Formula; Symmetry; System; Functional; off-center displacement of P [Å]
molybdenum (Mo); Im-3m; interstitial-substitutional C-P pair (P on the Mo site), supercell of 108 sites, d_pair = 1.76 Å, no host neighbors in common, CN(C–Mo) = 5; r2SCAN; 0.49